r²SCAN+rVV10 predicts that monoclinic C₄H₅LiO₆ (No. 4) has an average phonon frequency of the Li atoms of 411 1/cm, an average phonon frequency of the H atoms of 1727 1/cm, an average phonon frequency of the C atoms of 947 1/cm and an average phonon frequency of the O atoms of 499 1/cm. r²SCAN+U predicts that trigonal MoNb₂Ba₃O₉ (No. 164) has an average phonon frequency of the Ba atoms of 104 1/cm, an average phonon frequency of the Nb atoms of 246 1/cm, an average phonon frequency of the Mo atoms of 235 1/cm and an average phonon frequency of the O atoms of 386 1/cm. r2SCAN predicts that SnNb3S6 (P63/mcm) has an average phonon frequency of the Sn atoms of 72 1/cm, an average phonon frequency of the Nb atoms of 209 1/cm and an average phonon frequency of the S atoms of 288 1/cm. r²SCAN+U gives orthorhombic InFeBa₂O₅ (No. 74) an average phonon frequency of the Ba atoms of 103 1/cm, an average phonon frequency of the Fe atoms of 285 1/cm, an average phonon frequency of the In atoms of 174 1/cm and an average phonon frequency of the O atoms of 352 1/cm. r2SCAN gives orthorhombic CoNa₂Se₂ (No. 72) an average phonon frequency of the Na atoms of 138 1/cm, an average phonon frequency of the Co atoms of 169 1/cm and an average phonon frequency of the Se atoms of 123 1/cm. r²SCAN+rVV10 predicts that orthorhombic CsPSeS₂ (No. 71) has an average phonon frequency of the Cs atoms of 59 1/cm, an average phonon frequency of the P atoms of 389 1/cm, an average phonon frequency of the Se atoms of 139 1/cm and an average phonon frequency of the S atoms of 217 1/cm. r2SCAN gives monoclinic SnSe₂O₆ (No. 14) an average phonon frequency of the Sn atoms of 203 1/cm, an average phonon frequency of the Se atoms of 258 1/cm and an average phonon frequency of the O atoms of 438 1/cm. r²SCAN+U gives trigonal V₂SrF₆ (No. 162) an average phonon frequency of the Sr atoms of 138 1/cm, an average phonon frequency of the V atoms of 258 1/cm and an average phonon frequency of the F atoms of 276 1/cm. r²SCAN+rVV10 predicts that monoclinic Zn(NO₃)₂·2H₂O (No. 14) has an average phonon frequency of the Zn atoms of 157 1/cm, an average phonon frequency of the N atoms of 938 1/cm, an average phonon frequency of the H atoms of 1687 1/cm and an average phonon frequency of the O atoms of 476 1/cm. r²SCAN+U predicts that monoclinic FeSrLiF₆ (No. 14) has an average phonon frequency of the Li atoms of 347 1/cm, an average phonon frequency of the Sr atoms of 136 1/cm, an average phonon frequency of the Fe atoms of 283 1/cm and an average phonon frequency of the F atoms of 278 1/cm. r2SCAN gives trigonal InZnAgF₆ (No. 163) an average phonon frequency of the Ag atoms of 81 1/cm, an average phonon frequency of the Zn atoms of 186 1/cm, an average phonon frequency of the In atoms of 175 1/cm and an average phonon frequency of the F atoms of 278 1/cm. r2SCAN gives orthorhombic AlY₃O₆ (No. 36) an average phonon frequency of the Y atoms of 195 1/cm, an average phonon frequency of the Al atoms of 478 1/cm and an average phonon frequency of the O atoms of 433 1/cm. r2SCAN gives Zn₂SiO₄-V an average phonon frequency of the Zn atoms of 177 1/cm, an average phonon frequency of the Si atoms of 567 1/cm and an average phonon frequency of the O atoms of 483 1/cm. r2SCAN predicts that triclinic Ru₇Sr₂O₁₈ (No. 2) has an average phonon frequency of the Sr atoms of 96 1/cm, an average phonon frequency of the Ru atoms of 250 1/cm and an average phonon frequency of the O atoms of 446 1/cm. r2SCAN gives CaLa2B10O19 (C2) an average phonon frequency of the Ca atoms of 222 1/cm, an average phonon frequency of the La atoms of 133 1/cm, an average phonon frequency of the B atoms of 885 1/cm and an average phonon frequency of the O atoms of 570 1/cm. r²SCAN+U gives BaFeSi4O10 (P21212) an average phonon frequency of the Ba atoms of 90 1/cm, an average phonon frequency of the Fe atoms of 211 1/cm, an average phonon frequency of the Si atoms of 603 1/cm and an average phonon frequency of the O atoms of 504 1/cm.